Calculated properties

Ca2NiC2 [P-3m1] by TASK => density of states within about 0.4 eV of the Fermi level 0.394 states/eV per atom